| compound | symmetry | case | functional | remark | result |
|---|---|---|---|---|---|
| β-TeI | C2/m | Vac<sub>Te</sub><sup>×</sup> (5-fold site), 24-site supercell | DD-r2SCANH | doubtful: the k-points may have missed a band edge, or a crossing of bands | theoretical energy gap between occupied and unoccupied states 0.228 eV |
| SnPtO<sub>4</sub> (110) surface | I4<sub>1</sub>md | 6.9 Å thick film | r2SCAN+rVV10 | - | CBM depth below vacuum 6.5 eV |
| Sr2ZnGa4Al3 | P-4m2 | neutral Al-on-Ga antisite (site 1 of 3), 30-atom cell | r2SCAN+rVV10 | - | DOS within ~0.4 eV of E<sub>F</sub> 0.224 states/eV per atom |
| MnRhSb | F-43m | - | BEEF-vdW | - | DOS within ~0.4 eV of E<sub>F</sub> 0.669 states/eV per atom; DOS spin polarization near E<sub>F</sub> 5.53 %; maximum site-projected spin moment 3.706 μ_B; magnetocrystalline anisotropy per atom (positive favours an easy axis over an easy plane) 0.000 meV per atom; magnetocrystalline anisotropy energy per unit volume (positive values favor an easy axis) 0.000 MJ/m³; local orbital moment on the most magnetic species 0.028 μ_B |
| LaSc<sub>3</sub>Al<sub>8</sub> | Cm | Hf<sub>Sc</sub> (next to 12 Al, 3 La and 1 Sc), 1/9 substitution | r²SCAN | - | unit-cell parameter a 9.406 Å; length of lattice vector b 5.434 Å; c-axis lattice parameter 9.497 Å; average nearest-neighbor distance at the 16-coordinate dopant site 3.240 Å; ΔV<sub>atom</sub>/V<sub>atom</sub> -0.498 % |
| IrNi<sub>4</sub> (110) surface | I4/m | 11.9 Å thick film | optPBE-vdW | doubtful: it includes the strain energy of another functional's geometry | E<sub>surf</sub> 2.4 J m-2 |
| Ag2CuPTe4 | I-4 | point defect Au_{Ag} (site 2 of 2), 1 in 8 | PBEsol | - | substitutional energy 0.1 eV |
| K<sub>2</sub>SBr<sub>3</sub>Cl<sub>3</sub> | Fmm2 | - | r²SCAN | - | formation energy referenced to the Fm-3m phases of K<sub>2</sub>SCl<sub>6</sub> and K<sub>2</sub>SBr<sub>6</sub> 5.932 meV per atom |